Calculated properties

1. Pt2Zr5N4 in P-3m1: r2SCAN calculated density 9.81 g/cm³, signed distance to the hull of all other phases (positive above) 174 meV per atom, cohesive energy 6.92 eV atom⁻¹, DOS(EF) 0.36 per eV per atom
2. Ta5Ni21Pt5Te10 in I4: r2SCAN average volume per atom 17.1 Å^3/atom
3. Al2CO in I-42d: r2SCAN calculated Eg 2.32 eV
4. Y3SbO6 in I213: HSE06 ΔHf -3.03 eV atom⁻¹
5. La5Sn3 in P6_3/mcm, elements: metals: r2SCAN (remark: another defect is cheaper) minimum site-exchange energy of two unlike atoms 3.17 eV
6. FeReO5 in C2/c: r2SCAN+U+rVV10 calculated density 5.07 g/cm³, signed distance to the hull of all other phases (positive above) 97 meV per atom
7. Ga2GeTe in P-4m2: HSE06 calculated Eg 0.95 eV
8. Al23SnB8N32 in P1: HSE06 calculated Eg 1.83 eV
9. Li2GaBS4 in Pc: a calculation of effective masses (r2SCAN on HSE06's structure, without spin-orbit coupling) energy separation between the CBM and the opposite-spin conduction band edge 0.00 eV, vertical energy gap from the conduction band edge to the next band up 0.33 eV, smallest energy separation to the next band among states near the valence band maximum 0.00 eV, smallest principal effective mass of holes 0.82 m_e, mh* along the heaviest direction 2.88 m_e, energy separation between the VBM and the opposite-spin valence band edge 0.00 eV
10. Na3BN2 in P21/c: r2SCAN ΔHf -0.65 eV atom⁻¹
11. Sr4Sc13Hf6In5C8O4 in I4/mmm: r2SCAN ΔHf -1.21 eV atom⁻¹
12. Ca24Mg7PtO32 in C2/m: PBE0 average volume per atom 12.8 Å^3/atom
13. GeMoO5 in P4/n, (0 0 1) surface plane: r2SCAN+U+rVV10 γ_surf 0.38 J m-2
14. Be4ThO6 in I-42m: r2SCAN net magnetization 0.00 μ_B/atom
15. EuAg12Cd11Ga12Te36 in Cm, (1 1 -1) surface plane: r2SCAN+rVV10 γ_surf 0.46 J m-2
16. Rh3Ge2 in P-3m1: r2SCAN average volume per atom 15.0 Å^3/atom
17. Mn4FeCo3 in Immm, (1 0 0) surface plane: r2SCAN γ_surf 2.23 J m-2
18. AuC12F23 in P1, spin polarisation off: rev-vdW-DF2 average volume per atom 13.7 Å^3/atom
19. Cs3RbPtTe in Pmn21: r2SCAN+rVV10 average volume per atom 42.7 Å^3/atom
20. Ca2ScSbN4 in P2/c, Zn-for-Sc substitution: the study of a defect (r2SCAN+rVV10, against HSE06's band edges) formation energy of the defect with the Fermi level at mid-gap, under growth conditions that favour it 0.94 eV
21. Sc2Fe2Br in P6_3/mmc: r2SCAN calculated Eg 0.00 eV
22. Ti2ZnSb3 in C2/m, (2 0 1) surface plane: r2SCAN H adsorption energy (r2SCAN) -0.33 eV, r²SCAN adsorption energy of CH3 0.55 eV, E_ads(H) − E_ads(CH3) (r²SCAN) -0.88 eV
23. Ba3PtZrS6 in Cc, K-for-Ba substitution: the study of a defect (r2SCAN, along one configuration coordinate) acceptor-related photoluminescence bandwidth (room temperature) 0.37 eV, defect electron-phonon coupling strength (Huang-Rhys S) 14.9
24. TiSnO3 in R-3: HSE06 ΔHf -2.42 eV atom⁻¹
25. Ta3MoC4 in Pm-3m: r2SCAN modulus of rigidity (G) 218 GPa, modulus of elasticity 538 GPa
26. CsHf20C16Sb8 in P-3m1: r2SCAN+rVV10 average volume per atom 18.4 Å^3/atom
27. Tl2Mg11Cd4Te16 in Cm, (0 0 1) surface plane: r2SCAN γ_surf 0.25 J m-2
28. beta-PbF2: r2SCAN+rVV10 compression modulus 81 GPa [experiment: bulk modulus 63 GPa (cubic, 296 K, adiabatic)]
29. NH4MgF3 in I4/mcm, face: (0 0 1): a learned potential, on slabs that it relaxed and DFT didn't Wulff-averaged surface energy from slabs optimized by a machine learning interatomic potential without DFT relaxation 0.58 J m-2, area fraction of the dominant facet family in the Wulff shape (MLIP-relaxed slabs, no DFT relaxation) 33 %, flatness of the Wulff polyhedron based on surface slabs relaxed only with a machine-learned force field 1, elongation of the Wulff polyhedron based on surface slabs relaxed by a machine-learned force field instead of DFT 1.09, Wulff particle sphericity Ψ (surface slabs relaxed by a machine-learning force field, not DFT) 0.94, {001} contribution to the surface area of the equilibrium crystal shape (ECS), from slabs optimized with an ML potential rather than DFT 15 %
30. NiMnF8 in I-4: r2SCAN+rVV10 maximum local moment m_max 2.25 Bohr magnetons, saturation magnetization 0.00 T, energetic preference for ferromagnetism over the lowest-lying alternative ordering -2 meV per magnetic atom
31. Y3Tl2C2 in R-3m: r2SCAN average volume per atom 22.1 Å^3/atom
32. Y2HfN2Se2 in I41/acd, face: (0 0 1): r2SCAN relative area of the {001} form in the equilibrium morphology 70 %